DFT results

P on Si's site next to Y on Zr's site in ZrSiO4 (space group I41/amd) (charge 0) was studied in r2SCAN (remark: such values missed their lab check, which had only other elements), where its Zr 3d binding energy shift relative to defect-free bulk in the initial-state approximation (single atom 4.5 Å from the defect centre) equals 0.18 eV.
Within r2SCAN, a C–Ga defect pair (C(O)–Ga(Zr)) in monoclinic ZrO2 (space group P2_1/c, No. 14) (O site (3 × Zr, 2.05–2.16 Å), q = +1) (remark: such values missed their lab check, which had only other elements) is found to have a Zr 3d binding energy shift relative to defect-free bulk in the initial-state approximation (single atom 2.7 Å from the defect centre) of -0.08 eV, a Zr 3d binding energy shift relative to defect-free bulk in the initial-state approximation (single atom 2.9 Å from the defect centre) of 0.54 eV, a Zr 3d binding energy shift relative to defect-free bulk in the initial-state approximation (single atom 3.8 Å from the defect centre) of 0.37 eV and a Zr 3d binding energy shift relative to defect-free bulk in the initial-state approximation (single atom 4.0 Å from the defect centre) of 0.39 eV.